Simulation summary

Rb2KRhF6 in Fm-3m, substitutional Ag on the K site, sublattice concentration 1/4 | DFT-HSE06 | substitution energy 3.63 eV
HfSeTe in I-4m2, substitutional Sb on the Se site, sublattice concentration 1/8 | DFT-HSE06 | calculated gap between filled and empty levels 0.000 eV
ferroelectric orthorhombic zirconia, substitutional Ba on the Zr site, sublattice concentration 1/16 | MACE-MPA-0+D3(BJ) (machine-learned potential) | substitution energy 7.31 eV
(100)-oriented UCuAs2 surface in P4/nmm, 5.9 Å thick layer | DFT-PBEsol | calculated band gap 0.00 eV
(11-20)-oriented SrLaIn surface in P63/mmc, 11.2 Å thick layer | DFT (LDA) | work function 3.27 eV
(010)-oriented MgLu2TiO6 surface in P21/c, 8.3 Å thick layer | HSE03 | calculated smallest direct gap 4.393 eV
WMo4Se10 in Cm | rVV10 | energy of formation -0.57 eV/atom
La5Ru3Al2 in I213 | DFT-HSE06 | calculated gap between filled and empty levels 0.000 eV
MoPt6Pd in P4/mmm, neutral Mo vacancy, calculated in a cell of 32 atoms | DFT-HSE06 | density of states within about 0.4 eV of the Fermi level 0.773 states/eV per atom
InGa6AlP8 in P1, neutral Ga vacancy (site 2 of 6), 32-atom simulation cell, with respect to the elemental phases | DFT (LDA) (remark: doubtful: it includes the strain energy of another functional's geometry) | defect formation energy 2.96 eV
Ga3Al3PAs5 in P1, neutral interstitial Al, calculated in a cell of 24 atoms | DFT-PBEsol | calculated widest gap near the Fermi level 0.345 eV | calculated gap between filled and empty levels 0.000 eV
TiCo2NiSi2 in P21/m | DFT-PBEsol | lowest optical phonon at the zone centre (negative if imaginary) 116.3 cm⁻¹
MgLa2FeS6 in R-3 | DFT-r2SCAN | net moment 0.20 μB/atom
Pt5ZnAs in P4/mmm, neutral Zn-on-As antisite, 28-atom cell, from the pure elements | DFT-HSE06 (remark: doubtful: it includes the strain energy of another functional's geometry) | defect formation energy 1.39 eV
HfZrTi2As2 in Cmcm | DFT-HSE06 | volume 17.3 Å³/atom
Au3Ag in I4/mmm | DFT-PBEsol | calculated band gap 0.00 eV
(100)-oriented GdCuOSe surface in P4/nmm, 5.8 Å thick layer | DFT-HSE06 | electron affinity 2.58 eV
YHfZn2 in P4/mmm, substitutional Cd on the Zn site, sublattice concentration 1/16 | GAM | density of states within about 0.4 eV of the Fermi level 0.692 states/eV per atom
Zr2CoNiPd2Ge3 in Amm2 | rSCAN | density of states within about 0.4 eV of the Fermi level 0.586 states/eV per atom
Ba2UCu2Se5 in C2/m | DFT-HSE06 (remark: doubtful) | calculated widest gap near the Fermi level 1.301 eV
LaScAl2 in Fm-3m, neutral La vacancy, 32-atom simulation cell, with respect to the elemental phases | r2SCAN+SOC | defect formation energy 0.82 eV
MoSeTe in Pnnm, sheet, 3 layers | DFT (LDA) | ionization energy 5.19 eV
(100)-oriented WTiO4 surface in P21212, 9.3 Å thick layer | DFT-HSE06 (remark: doubtful: it includes the strain energy of another functional's geometry) | surface energy 0.71 J/m2
Ir2CuAl4 in R-3m | MACE-MPA-0 (machine-learned potential) | energy of formation -0.69 eV/atom
Ta2RhAl3 in P63/mmc, V substituting for Ta, 1 in 12 | SevenNet-0 (machine-learned potential) | substitution energy 0.31 eV
BaSrZn2Sn2 in P-3m1 | PET-OMAD-S (machine-learned potential) | energy of formation -0.54 eV/atom
NbV2 in Fd-3m, substitutional W on the Nb site, sublattice concentration 1/8 | optB88-vdW | density of states within about 0.4 eV of the Fermi level 1.206 states/eV per atom
V8Pt in I4/mmm | DFT-r2SCAN | energy of formation -0.23 eV/atom
ScSbSeTe2 in C2/m, 2D form, number of layers: 1 | r2SCAN+D3(BJ) | ionization energy 5.43 eV
LaPdAuGe2, thin (100)-oriented layer, ca. 9 Å thick, in the ordered crystal's own setting | TM | density of states within about 0.2 eV of the Fermi level 0.634 states/eV per atom
Ti2Si in P-62m | DFT-r2SCAN | volume 15.7 Å³/atom
RbP2H3O6 in P-1, substitutional Se on the P site (site 2 of 2), sublattice concentration 1/4 | DFT-r2SCAN (remark: doubtful) | substitution energy 5.92 eV